DFT results

- trigonal Ce3P2Te [No. 164]: DFT (r2SCAN) (remark: the magnetic order is undecided) largest atom-resolved magnetic moment 1.00 μB, saturation magnetization 0.00 T, magnitude of the spin polarization at the Fermi level 0.00 %
- monoclinic Mn4Sr8Ge7SiO4S24 [No. 8]: DFT (r2SCAN) largest atom-resolved magnetic moment 4.19 μB, saturation magnetization 0.00 T, energy by which FM order is favored over the best competing order -12 meV per magnetic atom
- cubic CrPrF6 [No. 225]: r2SCAN+U (remark: 4f moments left out) largest atom-resolved magnetic moment 2.41 μB, saturation magnetization 0.00 T, energy by which FM order is favored over the best competing order -1 meV per magnetic atom
- V4O7 [P-1]: r2SCAN+U+rVV10 largest atom-resolved magnetic moment 1.42 μB, saturation magnetization 0.63 T, energy by which FM order is favored over the best competing order 8 meV per magnetic atom
- β-LiVO5As: r2SCAN+U largest atom-resolved magnetic moment 0.72 μB, saturation magnetization 0.00 T, energy by which FM order is favored over the best competing order -2 meV per magnetic atom
- triclinic WSn8Pt7S8 [No. 1]: DFT (r2SCAN) largest atom-resolved magnetic moment 0.78 μB, saturation magnetization 0.00 T, energy by which FM order is favored over the best competing order -43.2 meV per magnetic atom
- ε-FeSi [P213]: DFT (r2SCAN) (remark: the magnetic order is undecided) largest atom-resolved magnetic moment 1.50 μB, saturation magnetization 0.00 T, magnitude of the spin polarization at the Fermi level 0.00 %, energy by which FM order is favored over the best competing order -3 meV per magnetic atom; vs experiment: FeSi (phase not stated): saturation moment per atom = 0.1 μB (5 K, disordered alloy, per Fe atom, magnetisation measurements)
- Sr23MgNb4O32 [Cm]: DFT (r2SCAN) largest atom-resolved magnetic moment 0.42 μB, saturation magnetization 0.00 T, energy by which FM order is favored over the best competing order -9 meV per magnetic atom
- tetragonal Sn2MnO6 [No. 136]: hybrid DFT (HSE06) largest atom-resolved magnetic moment 2.65 μB, saturation magnetization 0.35 T, energy by which FM order is favored over the best competing order 3 meV per magnetic atom
- TiCu3 [Pm-3m]: r2SCAN+rVV10 largest atom-resolved magnetic moment 0.85 μB, saturation magnetization 0.35 T, magnitude of the spin polarization at the Fermi level 44 %, energy by which FM order is favored over the best competing order 29.5 meV per magnetic atom
- orthorhombic WVAsP [No. 31]: r2SCAN+rVV10 largest atom-resolved magnetic moment 0.79 μB, saturation magnetization 0.00 T, magnitude of the spin polarization at the Fermi level 0.00 %, energy by which FM order is favored over the best competing order -11 meV per magnetic atom
- tetragonal Rh2CeGeSi [No. 107]: DFT (r2SCAN) largest atom-resolved magnetic moment 0.88 μB, saturation magnetization 0.00 T, magnitude of the spin polarization at the Fermi level 0.00 %, energy by which FM order is favored over the best competing order -15 meV per magnetic atom
- La4C [Pm-3m]: DFT (r2SCAN) largest atom-resolved magnetic moment 0.49 μB, saturation magnetization 0.14 T, magnitude of the spin polarization at the Fermi level 10 %
- orthorhombic Zn5Mn3 [No. 65]: DFT (r2SCAN) (remark: the magnetic order is undecided) largest atom-resolved magnetic moment 3.75 μB, saturation magnetization 0.38 T, magnitude of the spin polarization at the Fermi level 13 %, energy by which FM order is favored over the best competing order -3 meV per magnetic atom
- monoclinic CeTe2I2 [No. 12]: r2SCAN+rVV10 (remark: the magnetic order is undecided) largest atom-resolved magnetic moment 0.68 μB, saturation magnetization 0.00 T
- tetragonal Sc2Si [No. 140]: DFT (r2SCAN) largest atom-resolved magnetic moment 0.44 μB, saturation magnetization 0.35 T, magnitude of the spin polarization at the Fermi level 5 %, energy by which FM order is favored over the best competing order 11 meV per magnetic atom
- rhombohedral Al4Co2Mn [No. 166]: DFT (r2SCAN) largest atom-resolved magnetic moment 3.17 μB, saturation magnetization 0.00 T, magnitude of the spin polarization at the Fermi level 0.00 %, energy by which FM order is favored over the best competing order -15 meV per magnetic atom
- tetragonal Pt2MnTa [No. 139]: DFT (r2SCAN) largest atom-resolved magnetic moment 3.58 μB, saturation magnetization 0.00 T, magnitude of the spin polarization at the Fermi level 0.00 %, energy by which FM order is favored over the best competing order -35 meV per magnetic atom
- YFe2GaC [Cmcm]: DFT-PBEsol largest atom-resolved magnetic moment 1.24 μB, saturation magnetization 0.00 T, magnitude of the spin polarization at the Fermi level 0.00 %, energy by which FM order is favored over the best competing order -28 meV per magnetic atom
- orthorhombic MnHfGe2 [No. 55]: DFT (r2SCAN) largest atom-resolved magnetic moment 2.96 μB, saturation magnetization 0.00 T, magnitude of the spin polarization at the Fermi level 0.00 %, energy by which FM order is favored over the best competing order -28 meV per magnetic atom
- orthorhombic GaFe14V [No. 65]: DFT (r2SCAN) largest atom-resolved magnetic moment 2.83 μB, saturation magnetization 2.07 T, magnitude of the spin polarization at the Fermi level 23 %
- monoclinic Sc2CsBr6 [No. 12]: r2SCAN+rVV10 largest atom-resolved magnetic moment 0.33 μB, saturation magnetization 0.00 T
- Ti2Ge [P63/mmc]: DFT (r2SCAN) largest atom-resolved magnetic moment 0.42 μB, saturation magnetization 0.00 T, magnitude of the spin polarization at the Fermi level 0.00 %, energy by which FM order is favored over the best competing order -8 meV per magnetic atom
- rhombohedral Al15CrSb12As4 [No. 160]: HSEsol largest atom-resolved magnetic moment 3.42 μB, saturation magnetization 0.00 T